Computed values

r2SCAN meta-GGA run on LaCoSb2 (lanthanum cobalt antimonide) in P4/nmm, no. 129 finished: formation energy = -0.73 eV per atom
r2SCAN meta-GGA run on Cu15Si4 in I-43d finished: shear modulus = 63 GPa, Young's modulus = 168 GPa
r2SCAN meta-GGA run on ZnBe3Te4 (zinc beryllium telluride) in I-42m, no. 121 finished: density = 5.21 g/cm³, cohesive energy = 3.22 eV/atom
at 0 K, r2SCAN run on CdBeSe2 in Pna21 finished: largest clamped Pockels coefficient r = 2.19 pm/V, largest clamped n³r over the permittivity along the field = 3.46 pm/V, clamped n³r in the best direction = 33.48 pm/V
AMSET without the carriers' screening of phonons (r2SCAN's bands fitted to HSE06's, with spin-orbit coupling) run on Cs2SnSe3 (cesium tin selenide) in C2/m, no. 12 finished: mobility of electrons at 900 K by AMSET = 1 cm²/(V s), peak power factor with electrons at 900 K by AMSET = 1.2 μW/(cm K²), Seebeck coefficient with 10¹⁹ electrons per cm³ at 900 K by AMSET = -486 μV/K, peak figure of merit with electrons at 900 K for an assumed lattice = 0.10, mobility of electrons at 900 K by AMSET along the second-best axis = 1 cm²/(V s), rate at which polar phonons scatter electrons in the pure crystal at 900 K = 1233.4 per ps
r2SCAN meta-GGA run on Ba4HfO6 (barium hafnium oxide) in R-3c, no. 167 finished: lattice thermal conductivity along a at 300 K by the Boltzmann equation in r2SCAN = 1.99 W/(m K), lattice thermal conductivity along b at 300 K by the Boltzmann equation in r2SCAN = 1.99 W/(m K), lattice thermal conductivity along c at 300 K by the Boltzmann equation in r2SCAN = 2.97 W/(m K), free path beyond which half of the heat is carried at 300 K by the Boltzmann equation in r2SCAN = 16.2 nm, mean lattice thermal conductivity with one isotope of each element at 300 K by the Boltzmann equation in r2SCAN = 2.32 W/(m K), share of the heat-carrying phonons' scattering that is by four-phonon collisions at 300 K by the Boltzmann equation in r2SCAN = 8.3 %
Meep, on r2SCAN run on CaGe (calcium germanide) in Cmcm, no. 63, gap: HSE06, wavelength: 300, period: 100, width: 30, height: 150 finished: wire grid's extinction ratio at 300 nm = 28.2 dB, wire grid's transmittance at 300 nm = 56 %
r2SCAN meta-GGA run on Li2Si (lithium silicide) in R-3m, no. 166 finished: volume = 16.8 Å³ per atom
r2SCAN+rVV10 run on schafarzikite-type zinc antimonite finished: calculated band gap = 2.90 eV
r2SCAN meta-GGA run on CaSc2Se4 (calcium scandium selenide) in Fd-3m, no. 227 finished: volume = 27.4 Å³ per atom
r2SCAN, harmonic run on LaScS3 in Pnma, element: La finished: lowest optical phonon at Γ (negative if imaginary) by r2SCAN = 55 cm⁻¹, highest phonon at Γ without the LO shift by r2SCAN = 357 cm⁻¹, lowest phonon among the waves that double the cell (negative if imaginary) by r2SCAN = 43 cm⁻¹, most imaginary phonon (negative, or 0 if there is none) by r2SCAN = 0 cm⁻¹, top of the phonon spectrum by r2SCAN = 388 cm⁻¹, mean phonon frequency by r2SCAN = 196 cm⁻¹
r2SCAN meta-GGA run on Sc-Cu-Al compound Sc2CuAl2 in C2/m, no. 12 finished: formation energy = -0.41 eV per atom
r2SCAN with the gap of HSE06, with independent particles run on double perovskite Sr2TmRuO6 finished: film's extinction coefficient k at 365 nm = 0.60, film's refractive index n at 365 nm = 2.32
DFT (PBEsol) run on Ba3Cu3Si2 (barium copper silicide) in R-3m, no. 166 finished: resistivity at 300 K = 65.3 μΩ cm
the Bethe-Salpeter equation (on r2SCAN's bands, from G0W0's gap) run on palladium selenate in C2/c, no. 15 finished: calculated photon energy of the first bright exciton (counted from G0W0's gap) = 3.15 eV
r2SCAN meta-GGA run on rubidium ozonide in P21/c, no. 14, (11-1) surface finished: ionization potential = 4.75 eV
r2SCAN meta-GGA run on Ta-Mn-Al compound Ta2MnAl3 in P63/mmc, no. 194, (10-10) surface finished: work function = 4.24 eV
r2SCAN, from the Fermi surface run on Ti-Ni-Ga compound Ti4Ni3Ga in R-3m, no. 166 finished: mean plasma frequency = 2.31 eV
r2SCAN+rVV10 run on Ag2GaTe3 (silver gallium telluride) in Imm2, no. 44 finished: density = 6.15 g/cm³, energy above competing phases = 52 meV/atom, cohesive energy = 2.98 eV/atom, states at Fermi level = 0.52 per eV per atom
r2SCAN meta-GGA run on NaCa3RuO6 (sodium calcium ruthenium oxide) in R-3c, no. 167, (11-20) surface finished: ionization potential = 3.88 eV
DFT (PBEsol) run on Ta-Ni-Zn compound TaNi5Zn2 in I4/mmm, no. 139 finished: shear modulus = 95 GPa, Young's modulus = 247 GPa
r2SCAN meta-GGA run on KTmO2 in R-3m finished: shear modulus = 60 GPa, Young's modulus = 150 GPa
r2SCAN meta-GGA run on La5SiTe4 in I4/m, no. 87 finished: width of the clear window above the lowest plasmon = 0.00 eV, width of the hyperbolic range of photon energy = 0.00 eV, chroma C* = 2, lightness L* = 57, redness a* = 1, yellowness b* = -2
r2SCAN meta-GGA run on wurtz-stannite AgCd2GaS4, temperature: 500 finished: lattice thermal conductivity along c at 500 K by the Boltzmann equation in r2SCAN = 1.12 W/(m K)
perturbation theory (r2SCAN) run on orthorhombic InS in Pnnm finished: electronic permittivity, as AMSET was given it = 8.5
r2SCAN+rVV10 run on BiSb3S6 in P21/m, no. 11 finished: formation energy = -0.33 eV per atom
r2SCAN meta-GGA run on Ho5BeS4 in I4/m (remark: 4f levels left out) finished: calculated band gap = 0.00 eV
r2SCAN meta-GGA run on Nb4CN3 in R-3m finished: density = 8.07 g/cm³, energy above competing phases = 153 meV/atom, cohesive energy = 6.98 eV/atom, states at Fermi level = 0.37 per eV per atom
r2SCAN+rVV10 run on AgCd2InSe4 (silver cadmium indium selenide) in I-42m, no. 121 finished: lattice thermal conductivity along a at 300 K by the Boltzmann equation in r2SCAN = 1.38 W/(m K), lattice thermal conductivity along b at 300 K by the Boltzmann equation in r2SCAN = 1.38 W/(m K), lattice thermal conductivity along c at 300 K by the Boltzmann equation in r2SCAN = 1.51 W/(m K), free path beyond which half of the heat is carried at 300 K by the Boltzmann equation in r2SCAN = 31.6 nm, mean lattice thermal conductivity with one isotope of each element at 300 K by the Boltzmann equation in r2SCAN = 1.43 W/(m K), share of the heat-carrying phonons' scattering that is by four-phonon collisions at 300 K by the Boltzmann equation in r2SCAN = 39.0 %
r2SCAN, without spin-orbit coupling, over all directions run on orthorhombic tin tungstate finished: mean electron effective mass = 2.03 electron masses
Boltzmann equation in PET-MAD, on a structure that the potential relaxed and DFT didn't run on ordered GaTe0.25Se0.75 in P63mc, no. 186, temperature: 300, grain: 20 finished: share of the lattice thermal conductivity that is tunnelling between modes at 300 K by the Boltzmann equation in a learned potential = 0.00 %, share of the heat-carrying phonons' scattering that is by four-phonon collisions at 300 K by the Boltzmann equation in a learned potential = 7.0 %, free path beyond which half of the heat is carried at 300 K by the Boltzmann equation in a learned potential = 112.6 nm, lattice thermal conductivity along a at 300 K by the Boltzmann equation in a learned potential = 22.15 W/(m K), lattice thermal conductivity along b at 300 K by the Boltzmann equation in a learned potential = 22.15 W/(m K), lattice thermal conductivity along c at 300 K by the Boltzmann equation in a learned potential = 0.70 W/(m K)
r2SCAN meta-GGA run on ordered Mg1.5Zn0.5Au in Cmmm, no. 65, (041) surface finished: surface energy = 0.94 J/m²